Simulation summary

* tetragonal Sr2PdGa10 in I4/mmm, barium substitutional on strontium (Ba_Sr), 1/4 substitution: r2SCAN+SOC (remark: doubtful: it includes the strain energy of another functional's geometry) substitution energy -0.07 eV
* monoclinic Bi4Sb2Se4Te5 in Cm, two-dimensional crystal, 1 ML: r2SCAN+rVV10 (remark: doubtful: it includes the strain energy of another functional's geometry) formation energy -0.22 eV per atom
* rhombohedral Mg5Al9 in R-3m, neutral aluminum-on-magnesium antisite (Al_Mg) (16-fold site), supercell of 56 atoms: r2SCAN mean outward shift of the defect site's first shell of neighbours -0.023 Å, largest shift of a host atom 0.057 Å
* 1T-TiTe2 in P-3m1, Bi substituting for Te, 1 in 18: LDA density of states within about 0.4 eV of the Fermi level 0.576 states/eV per atom
* triclinic Bi4Ta2O11 in P-1, phosphorus substitutional on oxygen (P_O) (site 4 of 11), 1/22 substitution: HSE06 calculated widest gap near the Fermi level 1.479 eV, calculated gap between filled and empty levels 1.479 eV, net spin moment of the cell 1 μB, largest spin moment on one atom 0.477 μB
* orthorhombic YRu2GeC in Cmcm, neutral ruthenium-on-germanium antisite (Ru_Ge), pure-element reservoirs, 30-atom supercell: HSE06 (remark: doubtful: it includes the strain energy of another functional's geometry) formation energy 1.48 eV
* cubic Fe12CoGe3 in Pm-3m, arsenic substitutional on germanium (As_Ge), 1/6 substitution: OFR2 density of states within about 0.4 eV of the Fermi level 0.887 states/eV per atom, spin polarisation near the Fermi level -27.37 %, net spin moment of the cell 52.71 μB, largest spin moment on one atom 2.488 μB
* tetragonal RuNi3Al4 in P4/mmm, copper substitutional on nickel (Cu_Ni) (next to 8 Al and 6 Ni), 1/12 substitution: HSE06 substitution energy 1.13 eV
* orthorhombic SrZrSe3 in Pnma, (010) surface, slab thickness = 5.9 Å: N12 (remark: doubtful: it includes the strain energy of another functional's geometry) surface energy 0.57 J/m²
* CrIr3 in P63/mmc: SevenNet-0 (machine-learned potential) elastic constant C44 65.66 GPa, Poisson's ratio (Hill average) 0.383, longitudinal speed of sound in a polycrystal 4.644 km/s, transverse speed of sound in a polycrystal 2.020 km/s, elastic Debye temperature 282.8 K
* TaNbIn in I4mm: PBEsol lowest optical phonon at the zone centre (negative if imaginary) 145.0 cm⁻¹
* tetragonal Y4Sc3 in I4/mmm, (101) surface, slab thickness = 3.4 Å: optPBE-vdW (remark: doubtful: it includes the strain energy of another functional's geometry) surface energy 1.20 J/m²
* Y3RhPd2InSn2 in Amm2: PBEsol volume 20.8 Å³ per atom
* TaNb8 in I4/mmm, neutral N interstitial, 27-atom cell, Ta-rich: r2SCAN+SOC formation energy -2.83 eV
* L21 TiCu2Al, (110) surface, slab thickness = 8.4 Å: LDA calculated band gap 0.00 eV
* hexagonal Na3Ca3AlSb4 in P63mc, neutral sodium vacancy (V_Na), supercell of 44 atoms: SOGGA (remark: doubtful) net spin moment of the cell 0.458 μB, largest spin moment on one atom 0.016 μB
* rhombohedral HfZr3C4 in R-3m, nitrogen substitutional on carbon (N_C) (next to 6 Zr), 1/16 substitution: r2SCAN density of states within about 0.4 eV of the Fermi level 0.136 states/eV per atom
* orthorhombic Mg5Rh6Si in Cmmm, (010) surface, slab thickness = 6.4 Å: r2SCAN calculated band gap 0.00 eV
* cubic Ra2LuMoO6 in Fm-3m, (110) surface, slab thickness = 5.9 Å: r2SCAN work function 3.15 eV
* orthorhombic RbCa2Cl5 in Immm, (100) surface, slab thickness = 8.4 Å: HSE06 mean distance to the nearest neighbour 2.765 Å, distance between the film's outermost nuclei 7.272 Å, shortest distance between two atoms 2.637 Å
* tetragonal SrMg5Y4 in P4/mmm, hafnium substitutional on yttrium (Hf_Y) (next to 8 Mg and 6 Y), 1/16 substitution: PBEsol substitution energy 0.97 eV
* monoclinic Mo2Si3C5 in Cm, neutral molybdenum vacancy (V_Mo), supercell of 30 atoms: r2SCAN+SOC (remark: doubtful: the average over energy may be far from the value at the Fermi level itself, and can even change the other way) density of states within about 0.4 eV of the Fermi level 0.367 states/eV per atom
* orthorhombic Ni2GaGe2 in Pmmn, (100) surface, slab thickness = 4.0 Å: r2SCAN+rVV10 work function 4.74 eV
* ilmenite-type LiNbO3 in R-3, Bi substituting for Nb, 1 in 8: r2SCAN+rVV10 substitution energy 7.75 eV
* hexagonal Zr3Ti3Sn2Pb in P-62m: HSE06 volume 20.8 Å³ per atom
* triclinic H2VSeO5 in P-1: TM largest spin moment on one atom 0.984 μB
* Ca2Rh3AlSi4 in P-4m2, neutral Ca interstitial, 30-atom cell: r2SCAN largest shift of a host atom 1.230 Å
* rhombohedral Al2PAs in R-3m, antimony substitutional on arsenic (Sb_As), doped with 25% antimony: r2SCAN lattice constant a 3.649 Å, lattice constant c 37.08 Å, mean distance from the doped site to its 6 nearest neighbours 2.944 Å, change in volume per atom 4.107 %
* YMnGeO5 in P-1, neutral Y vacancy, 32-atom cell, from the pure elements: r2SCAN+rVV10 (remark: doubtful: it includes the strain energy of another functional's geometry) formation energy 10.17 eV
* monoclinic Hg3Zn2Se2Te3 in Cm, neutral mercury-on-zinc antisite (Hg_Zn) (next to 2 Se and 2 Te), supercell of 30 atoms: vdW-DF-cx calculated gap between filled and empty levels 0.000 eV
* rhombohedral Ti2TaNbC4 in R-3m, neutral titanium-on-tantalum antisite (Ti_Ta), supercell of 32 atoms: LAK density of states within about 0.4 eV of the Fermi level 0.270 states/eV per atom
* VRu3Si2 in P4/mmm: PBEsol lattice constant a 2.900 Å, lattice constant c 8.959 Å, density 9.045 g/cm³, mean distance to the nearest neighbour 2.510 Å, shortest distance between two atoms 2.483 Å